Simulation summary

1. GaScO₃ [C2/m]: GGA-PBEsol V/N 12 Å3/atom
2. MoTe2, sheet, -1.2% biaxial strain in its plane: HSE valence band maximum below the vacuum level 5.2 eV
3. HfZrTiN3 [P-3m1], P-3m1 order with 0% unlike pairs: GGA-PBEsol average DOS within approximately ±0.4 eV of the Fermi level 0.336 states/eV per atom, energy relative to the P3m1 ordering 3.695 meV atom⁻¹
4. CuNbO₃ [R-3c], uniaxial [11-20] strain of -3%: GLLB-SC (remark: doubtful) orientationally averaged effective hole mass (harmonic average) 2.446 m0